Calculated properties

Ir<sub>2</sub>PdNiSi<sub>3</sub>Ge (Pm, No. 6) was studied in GGA-PBEsol, where its ΔE<sub>f</sub> equals -0.59 eV/atom.

NaLi<sub>2</sub>Rh<sub>3</sub>O<sub>6</sub> (C2/m, No. 12) was studied in GGA-PBE, where its avg. distance from Na to its 6 NNs equals 2.299 Å and its avg. distance from Li to its 6 NNs equals 2.258 Å.

ThCr2Si2-type LaNi<sub>2</sub>As<sub>2</sub> was studied in GGA-PBEsol, where its atomic volume equals 16.7 Å³/atom.

A substitutional bismuth impurity at the tin site (Bi<sub>Sn</sub>) in SnSi<sub>2</sub>Ge<sub>3</sub> (P3m1, No. 156) (on 1 of 4 sublattice sites) was studied in r²SCAN, where its DOS within ~0.4 eV of E<sub>F</sub> equals 0.152 states/eV per atom.

Within PET-OMat-S (machine-learned potential), a neutral Ga vacancy in LaYAlGaO6 (R3) (40-atom cell, from the pure elements) is found to have a formation energy E<sub>f</sub> of 8.29 eV.

The (11-20) surface of CoNiCu (P3m1) (6.2 Å film) was studied in RPBE, where its workfunction equals 4.03 eV.

A sheet of SbGaSe2Te (R3m) (3 layers) was studied in PBE+D3(BJ), where its density of states at the Fermi energy equals 0.140 states/eV per atom.

Within PBE0@PBE, ordered SnS<sub>0.5</sub>Se<sub>1.5</sub> (Pm, No. 6) is found to have a computed smallest direct gap of 1.993 eV.

Within GGA-PBEsol, the (110) surface of NbAs (I41md) (7.3 Å film) is found to have a workfunction of 4.11 eV.

Within GGA-PBE, InGa<sub>2</sub>N<sub>3</sub> (P3m1, No. 156) is found to have a computed largest gap near E<sub>F</sub> of 0.591 eV and a computed energy gap between occupied and unoccupied states of 0.591 eV.

Within PET-OMat-S+D3(BJ) (machine-learned potential), Y<sub>2</sub>Sc<sub>2</sub>InN<sub>5</sub> (C2/m, No. 12) is found to have a ΔE<sub>f</sub> of -1.57 eV/atom.

ordered Mg<sub>0.5</sub>Cd<sub>0.5</sub>S (Cm, No. 8) was studied in r²SCAN, where its atomic volume equals 24.0 Å³/atom.